DFT results

BaNiN (space group Pnma) was studied in r²SCAN, where its formation energy equals -0.59 eV per atom.
CaCuAs (space group P63/mmc) was studied in HSE, where its formation energy equals -0.94 eV per atom.
Within r²SCAN, KNaSrSn (space group F-43m) is found to have a formation energy of -0.38 eV per atom.
SrIr2In3 (space group P6/mmm) (spin polarization neglected) was studied in r²SCAN, where its formation energy equals -0.36 eV per atom.
Within GGA-PBE, BaAu2In (space group Cmcm) is found to have a formation energy of -0.55 eV per atom.
Within HSE, Ra4SrO5 (space group R-3m) is found to have a formation energy of -2.36 eV per atom.
Within r²SCAN, ThPb (space group P312) is found to have a formation energy of -0.47 eV per atom.
CuFeF4 (space group C2/m) was studied in r2SCAN+U, where its formation energy equals -2.20 eV per atom.
CaO2 (space group P21/c) was studied in r²SCAN, where its formation energy equals -2.16 eV per atom. Experimentally, CaO2 (C11, I4/mmm) has a formation enthalpy of -652.7 kJ/mol (298.15 K).
Within GGA-PBE, LiSc7Mg2 (space group P-6m2) is found to have a formation energy of 0.01 eV per atom.
TlAgF6 (space group P-1) was studied in r²SCAN, where its formation energy equals -1.55 eV per atom.
Within r2SCAN+rVV10, Ca2Pm3S4 (space group P-3m1) is found to have a formation energy of -2.09 eV per atom.
Within r2SCAN+D4, Hg3Al2Cl8 (space group P-1) is found to have a formation energy of -1.37 eV per atom.
Within r²SCAN, Ba2Cr3NiAs4 (space group C2/m) is found to have a formation energy of -0.72 eV per atom.
Cs3LuCl6 (space group R-3c) was studied in GGA-PBE, where its formation energy equals -2.20 eV per atom.
Within r²SCAN, SrCaRu4As4 (space group Cmmm) is found to have a formation energy of -0.74 eV per atom.
Rb2LiWBr6 (space group P-6m2) was studied in r²SCAN, where its formation energy equals -1.36 eV per atom.
MgH2 (space group Pmmm) was studied in r²SCAN, where its formation energy equals -0.07 eV per atom. In experiments on MgH2 (P42/mnm), the formation enthalpy is -75 kJ/mol (298 K).
RbNbO3 (space group I4/m) was studied in r²SCAN, where its formation energy equals -2.57 eV per atom.
Cs5GdS4 (space group P-421c) was studied in GGA-PBE, where its formation energy equals -1.27 eV per atom.
CsClO4 (space group I41/amd) was studied in HSE, where its formation energy equals -0.65 eV per atom. When CsClO4 (Pnma) is measured, the formation enthalpy is -443.1 kJ/mol (298 K).
Within r²SCAN, CaCu2Si2 (space group I4/mmm) is found to have a formation energy of -0.43 eV per atom.
La4BiO4I (space group C2/m) was studied in r2SCAN+rVV10, where its formation energy equals -3.11 eV per atom.
AgHgCl3 (space group R3c) was studied in r2SCAN+rVV10, where its formation energy equals -0.74 eV per atom.
Within r2SCAN+D4, ordered NbBr2.5Cl1.5 (space group Cc) (spin polarization neglected) is found to have a formation energy of -1.23 eV per atom.
Within r²SCAN, ZrPd3 (space group P63/mmc) is found to have a formation energy of -0.83 eV per atom.
Within r²SCAN, KZnBi2 (space group I4/mmm) is found to have a formation energy of -0.23 eV per atom.
BaLa2MnSe5 (space group I4/mcm) was studied in r2SCAN+rVV10, where its formation energy equals -2.06 eV per atom.
Within r2SCAN+U, Ba2VSi2O7Br (space group P4bm) is found to have a formation energy of -3.05 eV per atom.
Within r²SCAN, Y4Fe3C3 (space group P-43n) is found to have a formation energy of -0.23 eV per atom.
Within GGA-PBE, Sr2MnPtO6 (space group Fm-3m) is found to have a formation energy of -1.79 eV per atom.
Within r2SCAN+U, Cs3MnSiO5 (space group Pmc21) is found to have a formation energy of -2.23 eV per atom.